Calculations on Zn2SeTe [I-42m] with PET-OMAD-S (machine-learned potential) yield a second-order elastic constant C44 of 34.30 GPa, a highest Gamma-point phonon wavenumber of the calculated cell of 219.9 cm-1, a Poisson's ratio (Voigt–Reuss–Hill average) of 0.300, a longitudinal sound velocity v_l (polycrystalline) of 3.956 km/s, a polycrystalline transverse sound velocity of 2.114 km/s and a θ_D^el of 240.2 K.

With MACE-MPA-0 (machine-learned potential), we obtain for Ca2Cu3AlGe4 [P-4m2] a second-order elastic constant C44 of 36.18 GPa and a Poisson's ratio (Voigt–Reuss–Hill average) of 0.296.

With SevenNet-0 (machine-learned potential), we obtain for MgRh4In3 [I4/mmm] a second-order elastic constant C44 of 61.17 GPa and a Poisson's ratio (Voigt–Reuss–Hill average) of 0.377.

Calculations on CaMnFeSi2 [I-4m2] with HSEsol (remark: doubtful) yield a second-order elastic constant C44 of 65.93 GPa and a Poisson's ratio (Voigt–Reuss–Hill average) of 0.231.

Calculations on CaNbIr2Al [I-4m2] with SevenNet-0 (machine-learned potential) yield a second-order elastic constant C44 of 42.72 GPa, a Poisson's ratio (Voigt–Reuss–Hill average) of 0.379, a longitudinal sound velocity v_l (polycrystalline) of 4.373 km/s, a polycrystalline transverse sound velocity of 1.930 km/s and a θ_D^el of 240.5 K.

Calculations on delafossite copper scandium oxide [R-3m] with PBEsol yield a second-order elastic constant C44 of 19.71 GPa, a Poisson's ratio (Voigt–Reuss–Hill average) of 0.357, a longitudinal sound velocity v_l (polycrystalline) of 6.747 km/s, a polycrystalline transverse sound velocity of 3.184 km/s and a θ_D^el of 459.3 K.

With SevenNet-0+D3(BJ) (machine-learned potential), we obtain for Ca2HFBr2 [P-4m2] a second-order elastic constant C44 of 22.71 GPa, a Poisson's ratio (Voigt–Reuss–Hill average) of 0.257, a longitudinal sound velocity v_l (polycrystalline) of 3.766 km/s, a polycrystalline transverse sound velocity of 2.153 km/s and a θ_D^el of 265.4 K.

With PET-OMAD-S (machine-learned potential), we obtain for Sc4Zr5 [I4/mmm] a second-order elastic constant C44 of 40.87 GPa, a Poisson's ratio (Voigt–Reuss–Hill average) of 0.323, a longitudinal sound velocity v_l (polycrystalline) of 4.396 km/s, a polycrystalline transverse sound velocity of 2.248 km/s and a θ_D^el of 264.9 K.

Calculations on Sr2NiCu [R3m] with MACE-MPA-0 (machine-learned potential) yield a second-order elastic constant C44 of 7.77 GPa, a Poisson's ratio (Voigt–Reuss–Hill average) of 0.286, a longitudinal sound velocity v_l (polycrystalline) of 3.277 km/s, a polycrystalline transverse sound velocity of 1.793 km/s and a θ_D^el of 190.2 K.

With PET-OMat-S (machine-learned potential), we obtain for HfPd5Cu2 [I4/mmm] a second-order elastic constant C44 of 99.51 GPa, a Poisson's ratio (Voigt–Reuss–Hill average) of 0.329, a longitudinal sound velocity v_l (polycrystalline) of 4.583 km/s, a polycrystalline transverse sound velocity of 2.313 km/s and a θ_D^el of 313.9 K.

With PET-MAD-S 1.6+D3(BJ) (machine-learned potential), we obtain for ilmenite-type ZnTiO3 [R-3] a second-order elastic constant C44 of 45.33 GPa, a Poisson's ratio (Voigt–Reuss–Hill average) of 0.346, a longitudinal sound velocity v_l (polycrystalline) of 7.189 km/s, a polycrystalline transverse sound velocity of 3.486 km/s and a θ_D^el of 538.0 K.

With PET-OMat-S (machine-learned potential), we obtain for Ga4Al3P3As4 [R3m] a second-order elastic constant C44 of 37.44 GPa, a Poisson's ratio (Voigt–Reuss–Hill average) of 0.243 and an empirically estimated Vickers hardness of 6.386 GPa.

Calculations on YSiO [R-3m] with MACE-MPA-0 (machine-learned potential) yield a second-order elastic constant C44 of 56.08 GPa, a Poisson's ratio (Voigt–Reuss–Hill average) of 0.263, a longitudinal sound velocity v_l (polycrystalline) of 6.403 km/s, a polycrystalline transverse sound velocity of 3.632 km/s and a θ_D^el of 465.1 K.

With PET-OMAD-S (machine-learned potential), we obtain for RbLiCdSe2 [I-4m2] a second-order elastic constant C44 of 8.69 GPa, a Poisson's ratio (Voigt–Reuss–Hill average) of 0.269, a longitudinal sound velocity v_l (polycrystalline) of 2.990 km/s, a polycrystalline transverse sound velocity of 1.681 km/s and a θ_D^el of 187.8 K.

Calculations on ScMoO2 [R-3m] with CHGNet 0.3.0 (machine-learned potential) yield a second-order elastic constant C44 of 13.90 GPa, a Poisson's ratio (Voigt–Reuss–Hill average) of 0.347, a longitudinal sound velocity v_l (polycrystalline) of 5.291 km/s, a polycrystalline transverse sound velocity of 2.562 km/s and a θ_D^el of 349.8 K.

Calculations on YCoGa [P-62m] with SevenNet-0 (machine-learned potential) yield a second-order elastic constant C44 of 34.40 GPa, a Poisson's ratio (Voigt–Reuss–Hill average) of 0.396, a longitudinal sound velocity v_l (polycrystalline) of 4.331 km/s, a polycrystalline transverse sound velocity of 1.799 km/s and a θ_D^el of 231.7 K.